At the r2SCAN+rVV10 level, a loss peak (mostly the bend of OH bonded to Hf and Si) in the infrared difference spectrum (after less before, reacting groups only, field normal to the surface, 20 cm-1 line width) of the step O-HfCl3* + MeOH → O-HfCl2(OMe)* + HCl (earlier: HfCl4 binds at O-H and loses Cl as HCl) on hydroxylated α-cristobalite SiO₂(101) (single silanols, 4.9 OH/nm²) (1.6 nm² cell) (remark: such values missed their lab check in r2SCAN+rVV10; the product may have lower forms) shows a harmonic wavenumber of 1132 cm-1. According to r2SCAN+rVV10, the band of the antisymmetric C-H stretch of CH3 bonded to C (2 modes per cell) at the reacting site after the step O-H* + Si(nPr)Cl3 → O-Si(nPr)Cl2* + HCl on hydroxylated (-111) face of monoclinic-phase HfO₂ with singly coordinated OH at 2.3 nm⁻² and bridging OH at 2.3 nm⁻² (1.3 nm² cell) (remark: such values missed their lab check in r2SCAN+rVV10; the product may have lower forms) has a harmonic wavenumber (intensity-weighted mean) of 3087 cm-1, an anharmonic wavenumber (Morse estimate) of 2957 cm-1 and a harmonic wavenumber with D in place of H of 2286 cm-1. According to DFT-PBEsol, the band of the antisymmetric deformation of CH3 bonded to N (the higher in wavenumber of 2 such; 2 modes per cell) at the reacting site after the step SiMe3(NMe2) → SiMe3* + NMe2* on clean Mo(110) surface (1.1 nm² cell) (remark: such values missed their lab check in r2SCAN+rVV10; the product may have lower forms) has a harmonic wavenumber (intensity-weighted mean) of 1412 cm-1. According to r2SCAN+rVV10, the band of the symmetric Ru-O stretch of OH bonded to three Ru (one mode per cell) at the reacting site after the step H2O → OH* + H* (H2O dissociates at a bond to H) on clean Ru(0001) surface (1.0 nm² cell) (remark: such values missed their lab check in r2SCAN+rVV10; the product may have lower forms) has a harmonic wavenumber of 444 cm-1 and a harmonic wavenumber with D in place of H of 432 cm-1. According to DFT-PBEsol, the band of the Hf-Cl stretch of Cl bonded to Hf (mixed with the wag of NH2 bonded to Si; the higher in wavenumber of 2 such; 2 modes per cell) at the reacting site after the step N-H* + HfCl4 → N-HfCl3* + HCl on (10-10) surface of β-Si₃N₄ bearing 4.5 NH₂ and 4.5 NH per square nanometer (1.3 nm² cell) (remark: such values missed their lab check in r2SCAN+rVV10; the product may have lower forms; less sure, as it couples to atoms that were held) has a harmonic wavenumber (intensity-weighted mean) of 381 cm-1. According to HSE06 at r2SCAN's lattice, a pair made of the As vacancy and a Be substitutional on Ga (V(As)–Be(Ga)) in zinc-blende AsGa (charge 0, Cs symmetry, local vibrational mode: the 2nd highest of 3, mainly a stretch of As-Be) has a harmonic wavenumber (64-site cell, one k-point) of 579 cm-1. At the r2SCAN+rVV10 level, the band of the O-H stretch of weakly hydrogen-bonded OH bonded to Ga (one mode per cell) at the reacting site before the step O-H* + SiH3(NiPr2) → O-SiH3* + HNiPr2 on InGaZnO₄ (amorphous, surface OH: 6.9 nm⁻²) (1.2 nm² cell) (remark: such values missed their lab check in r2SCAN+rVV10; one small patch, and a learned potential made the glass) shows a harmonic wavenumber of 3688 cm-1 and a harmonic wavenumber with D in place of H of 2685 cm-1. At the r2SCAN+rVV10 level, a loss peak (mostly the Si-H stretch of SiH bonded to three Si) in the infrared difference spectrum (after less before, reacting groups only, field normal to the surface, 20 cm-1 line width) of the step Si-H* + Hf(OMe)4 → Si-Hf(OMe)3* + MeOH on Si(100)-(2×1), with one H on each dimer atom (1.2 nm² cell) (remark: the product may have lower forms) shows a harmonic wavenumber of 2161 cm-1. At the DFT-PBEsol level, the band of the Zn-C stretch of CH2 bonded to C and Zn (one mode per cell) at the reacting site after the step ZnEt2 → ZnEt* + Et* on bare Ir(111) (1.0 nm² cell) (remark: such values missed their lab check in r2SCAN+rVV10; the product may have lower forms) shows a harmonic wavenumber of 510 cm-1.